Computed values

PBEsol run on SbTaO4 [Cmmm] finished: lattice constant a = 7.058 Å, lattice constant b = 7.200 Å, lattice constant c = 3.176 Å, density = 7.547 g/cm³, mean distance to the nearest neighbour = 2.028 Å [experiment: SbTaO4 (stibiotantalite, Pna21): density 7.46 g/cm³]
PET-OMat-S (machine-learned potential) run on Ti2CN [Pmmn, orthorhombic] finished: volume = 9.9 Å³/atom
RPBE+D3 run on In3Au [I4/mmm, tetragonal] (remark: doubtful: it includes the strain energy of another functional's geometry) finished: energy relative to the C2/m structure = 47.95 meV/atom
LDA run on Ni2PtRuGe4 [Pm, monoclinic], (010) biaxial strain, ε = +0.75% finished: longest distance from Pt to its first shell of neighbours = 2.933 Å, strain normal to the (010) plane = -1.141 %
r2SCAN run on AlB7P8 [Pmm2, orthorhombic], at 4 gigapascals (remark: doubtful: the gap is so narrow that the bands may be crossed or inverted) finished: calculated smallest direct gap = 0.541 eV
PBE run on α-cristobalite silicon dioxide [P4_12_12, tetragonal], (001) biaxial strain, ε = +2.4% finished: calculated band gap = 5.50 eV [experiment: unstrained SiO2 (phase not stated): band gap 9.0 eV (300 K)]
PBEsol run on cubic dititanium carbide finished: lattice constant a = 8.548 Å, density = 4.583 g/cm³, mean distance to the nearest neighbour = 2.088 Å, shortest distance from C to its first shell of neighbours = 2.088 Å, longest distance from C to its first shell of neighbours = 2.088 Å [experiment: a = 8.6 Å (ordered carbon vacancies, 33 at.% C)]
PBE run on Ba2YNbO6 [P4/mmm], P4/mmm order with 67% unlike pairs finished: energy relative to the Fm-3m order = 39.89 meV/atom
PET-OMat-S (machine-learned potential) run on NbW4 [I4/mmm, tetragonal] finished: formation energy = -0.04 eV/atom
PBEsol run on PtPdSe2 [P-3m1, trigonal] finished: density of states within about 0.2 eV of the Fermi level = 0.509 states/eV per atom, mean Fermi velocity = 4.753 10⁵ m/s, shear modulus (Hill average) = 9.79 GPa, Young's modulus (Hill average) = 28.69 GPa, elastic constant C11 = 152.5 GPa, elastic constant C12 = 140.1 GPa
PBE run on LiLa4AuO8 [Cmmm], +3% uniaxial strain along [001] finished: electron effective mass = 1.23 m_e
PBE run on FeCoNa2O4 [P-3m1, trigonal] finished: density = 4.521 g/cm³, mean distance to the nearest neighbour = 2.101 Å, lattice constant a = 2.982 Å, lattice constant c = 10.72 Å, mean distance from the Fe site to its 6 nearest neighbours = 2.064 Å
LDA run on Mo3Nb3Ti2 [Pmm2, orthorhombic] finished: density of states within about 0.2 eV of the Fermi level = 1.248 states/eV per atom
PBEsol run on SnCdSe2 [R3m] finished: hole mass (harmonic mean over directions) = 0.684 m_e, shear modulus (Hill average) = 13.40 GPa, Young's modulus (Hill average) = 36.27 GPa, Poisson's ratio (Hill average) = 0.353, longitudinal speed of sound in a polycrystal = 3.227 km/s
r2SCAN+D3(BJ) run on Al2SiO5 [Cmcm, orthorhombic] (remark: doubtful: it includes the strain energy of another functional's geometry) finished: energy relative to the Pnma structure = 93.81 meV/atom
HSE06 run on KNaTa2O6 [P4/mmm] finished: calculated smallest direct gap = 3.830 eV